{"formula": "melt-quenched amorphous InGaZnO4 (quench rate 270 K/ps)", "case": "In atom (with a share of the trapped electrons; neighbours O at 2.10, 2.17, 2.20 and 2.34 Å; nearest metal In at 2.80 Å; 3.9 Å from the defect) at interstitial H (charge -1; as a hydroxyl; nearest metals Zn at 2.5 Å, In at 2.7 Å, Ga at 2.9 Å, In at 3.0 Å and In at 3.0 Å)", "xc": "r2SCAN ΔSCF", "remark": "not checked against measurements; a learned potential made the glass; it may ionize in a larger cell; metals trap two of the electrons, and in HSE06 such forms are almost never as stable as charge +1; without the cell's charged background, about 0.2 eV higher per unit of positive charge", "core-level In 3d binding-energy shift (relative to its element's mean in the defect-free film) [eV]": -0.54}
{"formula": "the reaction CH2CHCHC* → CHCHCHC* + H* on Al/Ir-terminated IrAl(110)", "xc": "harmonic transition-state theory on rev-vdW-DF2", "remark": "this method missed its lab check on barriers", "log10 of the forward rate constant in s⁻¹ (200 °C)": 7.0, "log10 of the forward rate constant in s⁻¹ (300 °C)": 8.1, "log10 of the forward rate constant in s⁻¹ (400 °C)": 8.9, "log10 of the backward rate constant in s⁻¹ (300 °C, per site at unit coverages)": 5.9}
{"formula": "entrance-channel complex of the gas-phase RhCl(PF3)2 + CH3 → Rh(PF3)2 + CH3Cl abstraction", "case": "spin multiplicity 2", "xc": "ωB97X-D3(BJ)", "Rh-Cl distance (bond that the reaction breaks) [Å]": 2.33, "Rh-Cl Mayer bond order (bond that the reaction breaks)": 0.78, "C-Cl distance (bond that the reaction forms) [Å]": 3.11, "C-Cl Mayer bond order (bond that the reaction forms)": 0.00}
{"formula": "α-quartz silicon(IV) oxide", "case": "O-site Te (Te_O), total magnetic moment 2 μB for q = +2 and 1 μB for q = +1, metastable configuration at q = +1", "xc": "r2SCAN", "remark": "such energies were too low in their lab check", "vertical emission energy if radiative (electron capture at charge +2) [eV]": 4.01, "vertical photoionization energy (hole release from charge +2) [eV]": 2.59}
{"formula": "gas-phase dissociation TiCl(OMe)⁺ → TiCl + OCH3⁺ (rearranged)", "xc": "ωB97M-V//ωB97X-D3(BJ)", "remark": "not checked against measurements", "dissociation energy at 0 K [eV]": 4.77}
{"formula": "bare C54-TiSi2(001)", "case": "reaction Ru(chd)(CO)3 → C9H7O3Ru* + H* (by C-H scission; Ru(chd)(CO)3 = tricarbonyl(1,3-cyclohexadiene)ruthenium), 1.57 nm² cell, gas at 10 Pa", "xc": "transition-state theory on rev-vdW-DF2//r2SCAN+rVV10", "remark": "this method missed its lab check on sticking probabilities; the product is barely a minimum; the slab has a lower form; with estimated vibrations", "log10 of the reverse rate constant in s⁻¹ (250 °C)": 11.0}
{"formula": "amorphous In-Zn oxide (In:Zn = 1:3)", "case": "In atom (with a share of the trapped electrons; neighbours O at 2.18, 2.21, 2.24 and 2.30 Å; nearest metal Zn at 2.70 Å; 3.6 Å from the defect) at interstitial H (charge -1; as a hydroxyl; nearest metals Zn at 2.3 Å, Zn at 2.4 Å, Zn at 2.5 Å, Zn at 2.7 Å and Zn at 2.9 Å)", "xc": "r2SCAN", "remark": "not checked against measurements; a learned potential made the glass; it may ionize in a larger cell; metals trap two of the electrons, and in HSE06 such forms are almost never as stable as charge +1; includes a lasting rearrangement of the glass; without the cell's charged background, about 0.2 eV higher per unit of positive charge; with the core hole its sign may differ", "initial-state In 1s binding-energy shift (relative to its element's mean in the defect-free film) [eV]": 0.14, "initial-state In 1s binding-energy shift (relative to the same atom without the defect) [eV]": 0.42}
{"formula": "gaseous NbEtF4⁻", "case": "doublet, anion of: ethyltetrafluoroniobium", "xc": "ωB97X-D3(BJ)", "largest F-Nb-F angle [degrees]": 178}
{"formula": "bare W(110) slab", "case": "reaction SiH(NMe2)3 → Si(NMe2)3* + H* (SiH(NMe2)3 = tris(dimethylamino)silane), 1.13 nm² surface unit cell, gas-phase pressure of 10 Pa", "xc": "transition-state theory on optB88-vdW//r2SCAN+rVV10", "remark": "r2SCAN+rVV10 missed its lab check on sticking probabilities; an upper limit; no saddle was found", "log10 of the reaction probability per collision (250 °C)": 0.0}
{"formula": "freestanding (110)-oriented tetragonal HfO2 (P42/nmc) thin film with a thickness of 8 cation layers", "case": "pristine surface, indexed using lattice parameters 3.6, 3.6 and 5.2 Å", "xc": "one-shot HSE06 on r2SCAN+rVV10 orbitals and geometries", "remark": "not checked against measurements; it may have no barrier to the lower form; only metastable; the k-mesh can miss a band edge", "ionisation energy (mean of both faces) [eV]": 8.30, "electron affinity (mean of both faces) [eV]": 2.91, "theoretical band gap (counting any surface states) [eV]": 5.40}
{"formula": "W(CO)6 on chlorinated rutile TiO2(110) (2.6 terminal Cl and 2.6 bridging Cl per nm²)", "case": "non-dissociative adsorption, θ = 0.87 nm⁻²", "xc": "r2SCAN+rVV10", "deformation energy of the surface [eV]": 0.11, "deformation energy of the adsorbate [eV]": 0.06, "interaction energy of the deformed adsorbate and surface [eV]": -1.07, "nonlocal dispersion term of the adsorption energy [eV]": -0.51}
{"formula": "gaseous Zr(CH2tBu)Cl3", "case": "name: trichloro(neopentyl)zirconium", "xc": "ωB97M-V//ωB97X-D3(BJ)", "Zr 4d share of the extra electron's orbital in the relaxed anion [%]": 75, "Cl 3p share of the extra electron's orbital in the relaxed anion [%]": 9, "Zr 5s share of the extra electron's orbital in the relaxed anion [%]": 6, "share of the extra electron's orbital in the relaxed anion that lies outside the free atoms' occupied shells [%]": 6, "root-mean-square radius of the extra electron's orbital in the relaxed anion [Å]": 1.6}
{"formula": "aqueous half-reaction [RuOF3(OH)(H2O)] + 2 e⁻ ⇌ [RuF3(OH)3]²⁻", "xc": "r2SCAN-D4/SMD//B3LYP-D4 with no outer waters and a literature proton hydration energy", "remark": "the same calculation in ωB97M-V/SMD missed its lab check; the method's mean absolute error on like measurements is 0.26 V", "standard reduction potential vs SHE [V]": 0.93}
{"formula": "amorphous SiOCN network in which 11% of the atoms are hydrogen (simulation cell Si40O40N18C10H14)", "case": "reaction Si-N + H2O → Si-OH + H-N of one molecule with one Si-N bond, one representative bond, length 1.76 Å, reacting Si center with 2 O and 2 N neighbors, departing N with 3 Si at 119° and 124° relative to the bond", "xc": "PBE0-D3(BJ) on r2SCAN+rVV10 geometries", "remark": "barely checked against measurements; the glass is a bond-switching model; probably about 0.2 eV too low, to judge by coupled cluster on molecules", "activation barrier (from the molecule's lowest state beside the bond) [eV]": 2.04}
{"formula": "wurtzite AlN(0001) thin-film capacitor with its top and bottom Pt(111) electrodes shorted together", "case": "single-domain film of 8 cation layers, abrupt interfaces, fcc-Pt coherently strained to the film", "xc": "PBEsol on r2SCAN+rVV10 geometries", "remark": "the same calculation in HSE06 missed its lab check; an electrode reconstructed", "electron barrier (interface that the polarization points away from) [eV]": 2.98, "electron barrier (interface that the polarization points toward) [eV]": 2.95, "hole barrier (interface that the polarization points away from) [eV]": 1.24, "hole barrier (interface that the polarization points toward) [eV]": 1.27}
{"formula": "uncovered Mo(110) surface", "case": "reaction Si2H6 → SiH3* + SiH3* (dissociative adsorption), 1.12 nm² supercell", "xc": "rev-vdW-DF2//r2SCAN+rVV10", "remark": "not checked against measurements", "adsorption energy before reaction (negative if bound) [eV]": -4.29, "reaction energy (from the separated reactants to the product) [eV]": -4.53}